Calculated properties

| Crystal | Symmetry | Method | Result |
|---|---|---|---|
| Mg5In6 | P-1 | DFT-r2SCAN | occupation n_5s per In atom 1.4; occupied In 5s band center relative to the Fermi level -5.38 eV; occupation n_5p per In atom 2.6; occupied In 5p band center relative to the Fermi level -2.90 eV |
| Pd3Pt2Au4 | C2/m | DFT-r2SCAN | intraband plasma frequency 5.26 eV; r.m.s. Fermi speed 4.96 ×10⁵ m/s; resistivity–mean free path product (ρλ) 10.6 ×10⁻¹⁶ Ω m²; smallest intraband plasma frequency 4.55 eV; maximum Drude plasma frequency 5.74 eV; electrical resistivity times electron mean free path (ρ·λ) for transport along the best axis 7.91 ×10⁻¹⁶ Ω m² |
| La2IrCuGe4 | Amm2 | DFT-r2SCAN | occupation n_3d per Cu atom 9.7; occupied Cu 3d band center relative to the Fermi level -3.51 eV; occupation n_4s per Ge atom 1.4; occupied Ge 4s band center relative to the Fermi level -8.76 eV; occupation n_4p per Ge atom 2.8; occupied Ge 4p band center relative to the Fermi level -3.11 eV |
| RbLiPaS3 | Cmcm | r2SCAN+rVV10 | mean atomic volume 25.7 Å³/atom |
| Ni4In | I4/m | DFT-r2SCAN | density of electronic states at εF 1.00 per eV per atom |
| LaCuSnS3 | P21/m | DFT-r2SCAN | occupation n_5d per La atom 1.8; occupation n_4f per La atom 0.2; VBM-referenced center of mass of the occupied La 4f partial DOS -2.02 eV; occupation n_3d per Cu atom 9.7; VBM-referenced center of mass of the occupied Cu 3d partial DOS -2.04 eV; occupation n_5s per Sn atom 1.9 |
| AgSbSiO5 | Pnna | DFT-r2SCAN | stiffness coefficient c44 50.9 GPa; stiffness coefficient c55 27.3 GPa; stiffness coefficient c66 52.6 GPa |
| WMo3Te4Se4 | P3m1 | DFT-HSE06 | calculated minimum direct band gap 0.76 eV; calculated band gap with SOC 0.62 eV; calculated smallest direct gap including spin–orbit coupling (SOC) 0.62 eV |
| Y2ZnS4 | Fd-3m | DFT-r2SCAN | calculated E_gap 1.09 eV |
| Ca2Au3Ga4Al | P-4m2 | DFT-r2SCAN | energy width ΔE of the hyperbolic window 0.00 eV; mean imaginary dielectric constant ε₂ due to interband transitions at wavelengths of 800 to 2500 nm 30 |
| CaHfRh4Si4 | P4/mmm | DFT-r2SCAN | stiffness coefficient c11 278 GPa; stiffness coefficient c12 134 GPa; stiffness coefficient c13 101 GPa; stiffness coefficient c33 270 GPa; stiffness coefficient c44 84.8 GPa; stiffness coefficient c66 134 GPa |
| Pd3Te2 | R32 | DFT-r2SCAN | Bader volume averaged over Pd sites 19.0 Å3; Bader volume averaged over Te sites 25.3 Å3 |
| CsNa2Cu3As2 | R-3m | r2SCAN shifted to the HSE06 gap | calculated absorption onset energy minus bandgap 0.01 eV; optical absorption edge at 10 μm⁻¹ (direct transitions only) 2.04 eV; ideal solar conversion efficiency of a 0.5 micron thick PV cell without phonon-assisted absorption 32.6 % |
| beta-Ca3Al2N4 | - | DFT-r2SCAN | stiffness coefficient c44 93.2 GPa; stiffness coefficient c55 83.0 GPa; stiffness coefficient c66 83.1 GPa; stiffness coefficient c15 -22.1 GPa; stiffness coefficient c25 22.2 GPa; stiffness coefficient c35 14.7 GPa |
| CsThReN4 | P21/m | DFT-r2SCAN | calculated E_gap 2.69 eV |
| Y3Si5 | Fdd2 | DFT-r2SCAN | colour parameter L* 78; a* value -1; b* value 4; C* value in CIELAB color space 4 |